Computed values

r2SCAN+SOC predicts that the (11-20) surface of CdZn2STe2 (P3m1) (8.5 Å film) has a VBM depth below vacuum of 5.58 eV.

HSE06+D3(BJ) predicts that a two-dimensional structure of La$_2$GeI$_2$ (P-3m1, no. 164) (2-layer-thick film) has a VBM depth below vacuum of 5.18 eV.

DFT-LDA gives a TiMnO$_4$(001) slab (P2/c, no. 13) (slab thickness = 9.7 Å) (remark: not the ground state) a VBM depth below vacuum of 6.53 eV.

sX-LDA predicts that a sheet of HfS2 has a VBM depth below vacuum of 6.85 eV.

HSE06 hybrid DFT predicts that the (100) surface of MgCd2O3 (Cmc21) (10.5 Å film) has a VBM depth below vacuum of 6.53 eV.

r2SCAN+D3(BJ)-ATM gives an In$_2$GaP$_2$As(010) slab (Cm, no. 8) (slab thickness = 6.1 Å) a VBM depth below vacuum of 5.32 eV.

DFT-LDA predicts that a sheet of Bi3InSb2Te9 (remark: doubtful) has a VBM depth below vacuum of 5.37 eV.

HSE06 hybrid DFT predicts that a Ba$_2$HfS$_2$Se$_2$(001) slab (I4/mmm, no. 139) (slab thickness = 16.2 Å) has a VBM depth below vacuum of 5.17 eV.

DFT-LDA gives a ZnTe(100) slab (P4$_2$/mnm, no. 136) (slab thickness = 18.5 Å) a VBM depth below vacuum of 5.51 eV. In experiments on ZnTe (F-43m), the ionisation energy is 5.79 eV.

r2SCAN meta-GGA gives a BaGaSnSb$_3$(010) slab (P2$_1$/m, no. 11) (slab thickness = 9.0 Å) a VBM depth below vacuum of 4.03 eV.

DFT (PBEsol) gives a RbAu$_2$PSe$_4$(010) slab (I222, no. 23) (slab thickness = 4.0 Å) a VBM depth below vacuum of 5.23 eV.

r2SCAN+rVV10 predicts that a KZnP(11-20) slab (P-6m2, no. 187) (slab thickness = 8.1 Å) has a VBM depth below vacuum of 3.67 eV.

HSE06 hybrid DFT predicts that an InAl$_2$B$_2$As$_5$(010) slab (Cm, no. 8) (slab thickness = 7.5 Å) has a VBM depth below vacuum of 5.62 eV.

r2SCAN+rVV10 gives a KNa$_2$VO$_4$(100) slab (I-42m, no. 121) (slab thickness = 5.7 Å) a VBM depth below vacuum of 6.31 eV.

DFT (PBEsol) gives a KAg$_2$VO$_4$(100) slab (I-42m, no. 121) (slab thickness = 5.8 Å) a VBM depth below vacuum of 5.20 eV.

HSE06 hybrid DFT predicts that a ZnIn$_2$SnSb$_4$(100) slab (I-42m, no. 121) (slab thickness = 12.8 Å) has a VBM depth below vacuum of 5.15 eV.

WC predicts that the (010) surface of BaSI (C2/m) (12.7 Å film) has a VBM depth below vacuum of 4.30 eV.

rVV10 gives a two-dimensional structure of GeBi$_2$S$_4$ (R-3m, no. 166) (1-layer slab) a VBM depth below vacuum of 6.35 eV.

MS-PBEl predicts that a Cu$_2$GeSe$_3$(100) slab (Cmc2$_1$, no. 36) (slab thickness = 17.5 Å) has a VBM depth below vacuum of 4.65 eV.

HSE06 hybrid DFT gives a Fr$_4$OCl$_2$(100) slab (I4/mmm, no. 139) (slab thickness = 14.5 Å) a VBM depth below vacuum of 2.71 eV.

HLE17 gives an Al$_2$NP(110) slab (Pmc2$_1$, no. 26) (slab thickness = 6.0 Å) a VBM depth below vacuum of 6.68 eV.

DFT (PBEsol) gives a RbCl$_3$(100) slab (P-1, no. 2) (slab thickness = 16.5 Å) a VBM depth below vacuum of 6.80 eV.

HSE06 hybrid DFT gives an Y$_4$N$_2$S$_2$Se(010) slab (C2/m, no. 12) (slab thickness = 3.8 Å) a VBM depth below vacuum of 6.10 eV.

DFT (PBEsol) gives the (010) surface of YNbO4 (P2/c) (10.8 Å film) a VBM depth below vacuum of 7.07 eV.

r2SCAN+D3(BJ) predicts that a SnGeO$_4$(100) slab (I4$_1$md, no. 109) (slab thickness = 9.8 Å) (remark: doubtful: the cell isn't fully relaxed) has a VBM depth below vacuum of 7.41 eV.

HSE06 hybrid DFT gives the (110) surface of SrAuP (P213) (9.3 Å film) a VBM depth below vacuum of 2.80 eV.

BEEF-vdW predicts that the (001) surface of MgFeF4 (C2/c) (7.1 Å film) has a VBM depth below vacuum of 5.25 eV.

BEEF-vdW gives a SrNiH$_6$(11-20) slab (R-3m, no. 166) (slab thickness = 11.6 Å) a VBM depth below vacuum of 5.89 eV.

DFT (PBEsol) gives the (110) surface of Ni2P2O7 (C2/m) (9.9 Å film) (remark: not the ground state) a VBM depth below vacuum of 6.40 eV.

r2SCAN+D3(BJ) gives a two-dimensional structure of Ge$_2$PtS$_2$Te$_2$ (C2/m, no. 12) (3-layer-thick film) a VBM depth below vacuum of 5.71 eV.

mBEEF predicts that a sheet of HfZrPtSe6 (Cm) (1 layer) has a VBM depth below vacuum of 5.83 eV.

HSE06 hybrid DFT predicts that a MgZn$_2$S$_3$(010) slab (Imm2, no. 44) (slab thickness = 11.6 Å) has a VBM depth below vacuum of 7.15 eV.